First-principles data

Task: estimate the rev-vdW-DF2 result for PtPdSe2S2 (Pc) (remark: without LO-TO splitting).
Answer: highest-frequency Γ mode without LO–TO splitting 358 1/cm

Task: estimate the HSE06@PBE result for the (11-20) surface of AlBN2 (R3m) (5.7 Å film).
Answer: theoretical band gap 3.9 eV

Q: What does optB86b-vdW give for InAlGa4N6 (Cm)?
A: The m_e* is 0.17 mₑ.

Q: What does r²SCAN give for a neutral Si interstitial (Si(i)) in ordered Ge0.9Si0.1 (Cm) (cell size N_atoms = 30)?
A: The theoretical energy separation between the highest filled and lowest empty states is 0.000 eV.

Task: estimate the GGA-PBEsol result for a (001) thin film of Fe (thickness ≈ 8 Å, Co substituted for the outermost Fe) (remark: doubtful: the cells may be in different spin or electronic states, so their differences needn't come from the stated change).
Answer: density of electronic states g(E) within roughly 0.2 eV on either side of the Fermi level 1.337 states/eV per atom

Task: estimate the WC result for ordered Sc0.5In0.5N (Pmmn).
Answer: m_e* 0.80 mₑ

Task: estimate the GGA-PBE result for a substitutional Al impurity at the Zn site (Al(Zn)) in ordered Mg0.5Zn0.5F2 (Cmmm) (-2% (001) epitaxial strain ({001} in tetragonal indexing), dopant fraction 1/4).
Answer: unit-cell parameter a 6.568 angstrom, b lattice parameter 6.591 angstrom, c-axis length 3.223 angstrom, average distance from the dopant site to its 6 nearest neighbors 1.858 angstrom and change in cell volume per atom 1.084 %

Q: What does HSEsol give for the (11-20) surface plane of ordered Hg0.5Cd0.5Se (P3m1) (film 8.8 angstroms in thickness)?
A: The theoretical minimum direct energy gap is 1.768 eV.

Q: What does GGA-PBEsol give for a neutral W-on-vanadium antisite defect (W(V)) in VW2N3 (P-6m2) (cell size N_atoms = 24)?
A: The density of electronic states g(E) within roughly 0.4 eV on either side of the Fermi level is 0.472 states/eV per atom.

Q: What does GGA-PBE give for the (100) surface plane of Ga2S2Te (I41md) (film 14.5 angstroms in thickness)?
A: The theoretical minimum direct energy gap is 1.846 eV.

Q: What does r²SCAN give for ordered Si0.375Ge0.625 (P-43m)?
A: The B_0 is 82 GPa.

Task: estimate the GGA-PBEsol result for the (110) surface plane of ordered HgSe0.5Te0.5 (Pmc21) (film 11.6 angstroms in thickness).
Answer: mean nearest-neighbour (NN) spacing 2.662 angstrom, distance between the top and bottom atomic planes of the slab 9.701 angstrom and smallest interatomic separation 2.542 angstrom

Q: What does r²SCAN give for K4AgAuBi2 (C2/m)?
A: The m_e* is 0.24 mₑ.

Task: estimate the PET-OMat-S (machine-learned potential) result for a neutral Si-on-Ge antisite defect (Si(Ge)) (site 5 of 8) in ordered Sn0.125Si0.375Ge0.5 (P3m1) (48-atom supercell, elemental reference states).
Answer: defect formation energy 0.0 eV

Task: estimate the PET-OMat-S+D3(BJ) (machine-learned potential) result for MoSTe (P63mc).
Answer: V/N 20 Å3/atom

Q: What does HSE give for a 2D sheet of WMoS3Se (Cm) (2-layer-thick film)?
A: The theoretical minimum direct energy gap is 1.904 eV.